Calculations on an O atom (bonded to 3 In at 2.04 to 2.11 Å) in a-In-Ga-O (cation ratio In:Ga = 1:1) (defect-free, quenched sample 5) with r2SCAN with semicore states (remark: such values missed their lab check; a learned potential made the glass) yield a ¹⁷O QCC (C_Q) of 4.01 MHz.